When BaCaTi2O6 (space group P4/mmm) (+1% uniaxial strain along [110]) is calculated with r²SCAN, the E_strained − E_unstrained is 1.011 meV per atom and the σ (uniaxial, tension positive) is 2.944 GPa. We ran PET-OMat-S (machine-learned potential) on orthorhombic NiRh₂Al₅ (space group Pmm2, orthorhombic) and found that its bulk modulus B0 is 132 GPa. We ran MACE-MPA-0 (machine-learned potential) on IrNi7Ge2Si6 (space group Pm) (+1% biaxial strain in the (001) plane) and found that its average volume per atom is 12.9 A^3/atom. We ran GLLB-SC on tetragonal calcium titanate (remark: doubtful) and found that its harmonic mean of the directional hole effective masses is 2.120 m_0. When CuAu-I ordered InGaAs₂ (-1.5% (001) biaxial strain) is calculated with vdW-DF-C09, the lowest optical phonon frequency at Γ (imaginary shown as negative) is 58.45 cm^-1. When monoclinic GeSi₃O₈ (space group C2/m, monoclinic) (+1.5% (100) biaxial strain) is calculated with GGA-PBEsol, the harmonic mean of the directional hole effective masses is 1.264 m_0, the E_strained − E_unstrained is 5.861 meV per atom and the average in-plane stress (tensile positive) is 7.907 GPa. We ran DFT-LDA on monoclinic Cd₄AlVO₈ (space group P2/m, monoclinic) and found that its me* is 0.50 m_0. When hexagonal Nb₂SeS (space group P6̄m2, hexagonal) is calculated with GGA-PBE, the E_form is -0.77 eV atom⁻¹. We ran WC on trigonal Au₃Pd₂Cu₂Al₂ (space group P3m1, trigonal) and found that its electronic DOS in a window of about ±0.2 eV centered on the Fermi energy is 0.344 states/eV per atom. We ran GGA-PBEsol on hexagonal ScCo₄Si (space group P6̄m2, hexagonal) ((0001) biaxial strain, ε∥ = +2.4%, ε⊥ = 0) and found that its electronic DOS in a window of about ±0.2 eV centered on the Fermi energy is 1.205 states/eV per atom, its spin polarization near the Fermi level is -62.73 % and its highest spin magnetic moment among all atomic sites is 1.476 Bohr magnetons. When rhombohedral LaAlH₆ (space group R3̄m, rhombohedral) (+1% (0001) biaxial strain) is calculated with GGA-PBEsol, the average volume per atom is 9.5 A^3/atom. When monoclinic V₂WTiO₈ (space group Pm, monoclinic) is calculated with SevenNet-l3i5 (machine-learned potential), the average volume per atom is 11.0 A^3/atom.